Simulation summary

Q: What does LDA give for cubic gallium mononitride?
A: The bulk modulus is 214 GPa.
Experiment gives GaN (hexagonal, P63mc) a bulk modulus of 188 GPa.

Task: estimate the HSE06@PBE result for a sheet of SnBiSbTe4.
Answer: calculated smallest direct gap 1.097 eV

Task: estimate the PBE+D3(BJ) result for S7 Te1 V2 W2 in #156.
Answer: net moment 0.1 μB/atom

Q: What does PET-OMAD-S (machine-learned potential) give for wurtzite ZnO in P63mc?
A: The shear modulus (Hill average) is 38.40 GPa, the Young's modulus (Hill average) is 105.7 GPa, the elastic constant C11 is 196.6 GPa, the elastic constant C12 is 123.2 GPa, the elastic constant C13 is 106.6 GPa and the elastic constant C33 is 217.3 GPa.
In experiments on it, the shear modulus is 45.6 GPa (polycrystal, 298 K, density 5700 kg/m3, read from graph), the Young's modulus is 123.6 GPa (single crystal, 298 K), the C11 is 207 GPa (wurtzite, 298 K), the C12 is 120 GPa (zincite, single crystal, 298 K), the C13 is 106.1 GPa (wurtzite, 298 K) and the C33 is 210.9 GPa (zincite, single crystal, 298 K).